Computed values

Pd8Cu2Sn [C2/m, no. 12]
functional: r2SCAN
imaginary part of the interband dielectric function at 0.5 eV: 82
imaginary part of the interband dielectric function at 0.75 eV: 62
imaginary part of the interband dielectric function at 1 eV: 45
imaginary part of the interband dielectric function at 1.25 eV: 34
imaginary part of the interband dielectric function at 1.5 eV: 27
imaginary part of the interband dielectric function at 2 eV: 19

BaPd5Al2 [Immm, no. 71]
functional: r2SCAN
imaginary part of the interband dielectric function at 0.5 eV: 35
imaginary part of the interband dielectric function at 0.75 eV: 32
imaginary part of the interband dielectric function at 1 eV: 27
imaginary part of the interband dielectric function at 1.25 eV: 25
imaginary part of the interband dielectric function at 1.5 eV: 23
imaginary part of the interband dielectric function at 2 eV: 20

Ni2PtGe [I4/mcm]
functional: r2SCAN
imaginary part of the interband dielectric function at 3 eV: 14
imaginary part of the interband dielectric function at 5 eV: 8.0

Fe3Co [P4/mmm]
functional: r2SCAN
imaginary part of the interband dielectric function at 3 eV: 17
imaginary part of the interband dielectric function at 5 eV: 5.8

Sc5Pt9Si7 [P-6, no. 174]
functional: r2SCAN
imaginary part of the interband dielectric function at 3 eV: 15
imaginary part of the interband dielectric function at 5 eV: 9.6

Ba2RuPtP [P4/nmm, no. 129]
functional: r2SCAN+rVV10
imaginary part of the interband dielectric function at 3 eV: 12
imaginary part of the interband dielectric function at 5 eV: 7.0

Sc6PtAl5 [Cmmm, no. 65]
functional: r2SCAN
imaginary part of the interband dielectric function at 0.5 eV: 56
imaginary part of the interband dielectric function at 0.75 eV: 41
imaginary part of the interband dielectric function at 1 eV: 37
imaginary part of the interband dielectric function at 1.25 eV: 33
imaginary part of the interband dielectric function at 1.5 eV: 28
imaginary part of the interband dielectric function at 2 eV: 22

Hf4Co3Ru [I4/mmm]
functional: r2SCAN
imaginary part of the interband dielectric function at 3 eV: 19
imaginary part of the interband dielectric function at 5 eV: 12

LaTe2 (lanthanum ditelluride) [Pma2, no. 28]
functional: r2SCAN+rVV10
imaginary part of the interband dielectric function at 0.5 eV: 1.8
imaginary part of the interband dielectric function at 0.75 eV: 42
imaginary part of the interband dielectric function at 1 eV: 41
imaginary part of the interband dielectric function at 1.25 eV: 16
imaginary part of the interband dielectric function at 1.5 eV: 9.0
imaginary part of the interband dielectric function at 2 eV: 5.8

Hf4RhAg [P4/mmm, no. 123]
functional: r2SCAN
imaginary part of the interband dielectric function at 3 eV: 18
imaginary part of the interband dielectric function at 5 eV: 8.7

La8AsP3S4 [R-3m, no. 166]
functional: r2SCAN+rVV10
imaginary part of the interband dielectric function at 0.5 eV: 2.4
imaginary part of the interband dielectric function at 0.75 eV: 0.92
imaginary part of the interband dielectric function at 1 eV: 0.43
imaginary part of the interband dielectric function at 1.25 eV: 0.24
imaginary part of the interband dielectric function at 1.5 eV: 0.22
imaginary part of the interband dielectric function at 2 eV: 0.70

Ba3Ag4Ga4 [Immm, no. 71]
functional: r2SCAN
imaginary part of the interband dielectric function at 3 eV: 3.9
imaginary part of the interband dielectric function at 5 eV: 4.2

Nb2MnPd [P4/mmm, no. 123]
functional: r2SCAN
imaginary part of the interband dielectric function at 0.5 eV: 74
imaginary part of the interband dielectric function at 0.75 eV: 54
imaginary part of the interband dielectric function at 1 eV: 62
imaginary part of the interband dielectric function at 1.25 eV: 47
imaginary part of the interband dielectric function at 1.5 eV: 32
imaginary part of the interband dielectric function at 2 eV: 30

PtTlH4 [C2/c, no. 15]
functional: r2SCAN
imaginary part of the interband dielectric function at 0.5 eV: 27
imaginary part of the interband dielectric function at 0.75 eV: 4.6
imaginary part of the interband dielectric function at 1 eV: 1.7
imaginary part of the interband dielectric function at 1.25 eV: 1.1
imaginary part of the interband dielectric function at 1.5 eV: 1.7
imaginary part of the interband dielectric function at 2 eV: 2.4

La4GeS3 [I4/mmm, no. 139]
functional: r2SCAN+rVV10
imaginary part of the interband dielectric function at 0.5 eV: 14
imaginary part of the interband dielectric function at 0.75 eV: 8.5
imaginary part of the interband dielectric function at 1 eV: 4.2
imaginary part of the interband dielectric function at 1.25 eV: 5.8
imaginary part of the interband dielectric function at 1.5 eV: 6.3
imaginary part of the interband dielectric function at 2 eV: 6.4

Ca2Ni3PtSb4 [P-4m2, no. 115]
functional: r2SCAN
imaginary part of the interband dielectric function at 3 eV: 9.5
imaginary part of the interband dielectric function at 5 eV: 7.9

ZrTi2ZnN [P4/mmm]
functional: r2SCAN
imaginary part of the interband dielectric function at 0.5 eV: 32
imaginary part of the interband dielectric function at 0.75 eV: 25
imaginary part of the interband dielectric function at 1 eV: 24
imaginary part of the interband dielectric function at 1.25 eV: 24
imaginary part of the interband dielectric function at 1.5 eV: 22
imaginary part of the interband dielectric function at 2 eV: 22

Nb3CP [Cmcm, no. 63]
functional: r2SCAN
imaginary part of the interband dielectric function at 0.5 eV: 87
imaginary part of the interband dielectric function at 0.75 eV: 54
imaginary part of the interband dielectric function at 1 eV: 44
imaginary part of the interband dielectric function at 1.25 eV: 34
imaginary part of the interband dielectric function at 1.5 eV: 23
imaginary part of the interband dielectric function at 2 eV: 20

ScPdB4 [Pbam, no. 55]
functional: r2SCAN
imaginary part of the interband dielectric function at 3 eV: 14
imaginary part of the interband dielectric function at 5 eV: 7.2

PtIn2Bi2Se2 [C2/m]
functional: r2SCAN+rVV10
imaginary part of the interband dielectric function at 0.5 eV: 22
imaginary part of the interband dielectric function at 0.75 eV: 17
imaginary part of the interband dielectric function at 1 eV: 14
imaginary part of the interband dielectric function at 1.25 eV: 12
imaginary part of the interband dielectric function at 1.5 eV: 11
imaginary part of the interband dielectric function at 2 eV: 17

Ca6Ir2Ag [Immm, no. 71]
functional: r2SCAN
imaginary part of the interband dielectric function at 0.5 eV: 55
imaginary part of the interband dielectric function at 0.75 eV: 39
imaginary part of the interband dielectric function at 1 eV: 28
imaginary part of the interband dielectric function at 1.25 eV: 22
imaginary part of the interband dielectric function at 1.5 eV: 19
imaginary part of the interband dielectric function at 2 eV: 13

ScZrNiRu [F-43m]
functional: r2SCAN
imaginary part of the interband dielectric function at 3 eV: 15
imaginary part of the interband dielectric function at 5 eV: 10

KSn2I6 [C2/m, no. 12]
functional: r2SCAN+rVV10
imaginary part of the interband dielectric function at 3 eV: 1.1
imaginary part of the interband dielectric function at 5 eV: 5.2

Y2Pt6Si [C2/m]
functional: r2SCAN
imaginary part of the interband dielectric function at 0.5 eV: 64
imaginary part of the interband dielectric function at 0.75 eV: 39
imaginary part of the interband dielectric function at 1 eV: 26
imaginary part of the interband dielectric function at 1.25 eV: 31
imaginary part of the interband dielectric function at 1.5 eV: 32
imaginary part of the interband dielectric function at 2 eV: 23